First-principles data

compound; space group; system; functional; result
cubic V2CrMn; Fm-3m, no. 225; -; HSE06 hybrid DFT; "C44 58.89 GPa; Poisson's ratio (Hill) 0.337; isotropic aggregate V_P 7.235 km/s; S-wave velocity of the polycrystalline material 3.588 km/s; Θ_D (elastic) 528.9 K"
rhombohedral Ba2CdB2O6; R-3m, no. 166; -; r2SCAN+rVV10; reciprocal of the direction-averaged inverse hole effective mass 1.473 m₀
Hf2MnFeIr2Al2; P-4m2; -; PET-OMat-S (machine-learned potential); "C44 89.06 GPa; Poisson's ratio (Hill) 0.295; isotropic aggregate V_P 4.938 km/s; S-wave velocity of the polycrystalline material 2.664 km/s; Θ_D (elastic) 360.2 K"
monoclinic TiPtTe4; P2/m, no. 10; 1.5 GPa; DFT-LDA; average DOS within approximately ±0.2 eV of the Fermi level 0.645 states/eV per atom
CoNiAs; Pnma; -; DFT-LDA; average DOS within approximately ±0.4 eV of the Fermi level 0.652 states/eV per atom
monoclinic Hf2ZrTiN4; C2/m, no. 12; biaxially strained by +3% in the (100) plane; DFT (PBEsol); "average DOS within approximately ±0.2 eV of the Fermi level 0.368 states/eV per atom; strain energy 28.56 meV per atom; average in-plane normal stress (+ tensile, − compressive) 13.84 GPa"
GeSnS2Te2; P-3m1; -; rev-vdW-DF2; cell volume per atom 24.5 Å³ per atom
orthorhombic Cr3C2; Cmcm, no. 63; -; DFT (PBEsol); average DOS within approximately ±0.2 eV of the Fermi level 0.703 states/eV per atom